Computed values

LDA+U gives CdVF6 in Fm-3m (ferromagnetic order) a maximum atom-resolved spin moment of 1.067 Bohr magnetons.